Computed values

Q: What does r2SCAN+D3(BJ) give for a sheet of ZrSn4S2Se8 [Cm] (1 layer)?
A: The formation enthalpy is -0.59 eV per atom.

Task: estimate the BLYP result for Al substituting for Co (next to 6 Co, 3 Cu and 3 Ni) in Co4NiCu [R3] (1 in 16) (remark: doubtful).
Answer: net spin magnetic moment per cell 25.32 μB

Task: estimate the r2SCAN+SOC result for the Gd$_2$AgZn(110) surface [P4/mmm] (thickness t = 5.1 Å) (remark: doubtful: it includes the strain energy of another functional's geometry).
Answer: E$_{surf}$ 1.01 J/m²

Q: What does PBEsol give for BiIn3Se6 [P21/m]?
A: The lowest zone-centre optic mode frequency (negative when imaginary) is 15.93 1/cm.

Task: estimate the r²SCAN result for the CaHgO$_2$(11$\bar{2}$0) surface [P6$_3$/mmc] (thickness t = 7.1 Å).
Answer: CBM depth below vacuum 2.31 eV

Task: estimate the HSE06 result for sulfur substituting for phosphorus (site 5 of 5) in Ga$_2$AlB$_2$P$_5$ [Cm] (20% S doping).
Answer: computed maximum gap around the Fermi energy 0.795 eV and computed ε(lowest unoccupied) − ε(highest occupied) 0.000 eV

Q: What does SevenNet-0 (machine-learned potential) give for CsClF$_6$ [R$\bar{3}$]?
A: The average volume per atom is 18.2 Å³/atom.

Q: What does r²SCAN give for tantalum substituting for niobium (next to 5 Nb and 3 W) in Nb$_4$W$_3$ [R$\bar{3}$m] (substitution level 1/16)?
A: The average DOS within approximately ±0.4 eV of the Fermi level is 0.834 states/eV per atom.

Task: estimate the SevenNet-l3i5 (machine-learned potential) result for the VPd(110) surface [Pnma] (thickness t = 3.9 Å).
Answer: E$_{surf}$ 1.56 J/m²

Q: What does N12 give for aluminum substituting for indium (site 2 of 2) in In$_3$GaAs$_2$Sb$_2$ [Pmm2] (substitution level 1/12) (remark: doubtful: it includes the strain energy of another functional's geometry)?
A: The energy of substitution is -0.07 eV.

Task: estimate the HSE06 result for a neutral Sn vacancy in Ta3Sn [P4/mmm] (32-atom cell).
Answer: average DOS within approximately ±0.4 eV of the Fermi level 0.536 states/eV per atom

Q: What does r²SCAN give for the MnPt$_6$Ni$_5$(001) surface [P2/m] (thickness t = 12.9 Å) (remark: doubtful: it includes the strain energy of another functional's geometry)?
A: The E$_{surf}$ is 1.69 J/m².

Q: What does r²SCAN give for the MgVCo$_2$(110) surface [P4/mmm] (thickness t = 8.1 Å) (remark: doubtful)?
A: The net magnetization is 0.25 μ_B/atom.

Q: What does TM give for the BaZnIn(010) surface [C2/m] (thickness t = 10.0 Å)?
A: The vacuum work function is 3.06 eV.

Task: estimate the PBEsol result for a neutral missing rhodium atom in C15 YbRh$_2$ (24-atom supercell).
Answer: electron spin polarization in an energy window around E$_F$ -23.55 % and maximum site-projected spin moment 0.240 μB

Task: estimate the PET-OMAD-S (machine-learned potential) result for tungsten substituting for titanium (12-fold site) in Ti$_6$MnP$_2$ [P31m] (substitution level 1/18).
Answer: energy of substitution 0.51 eV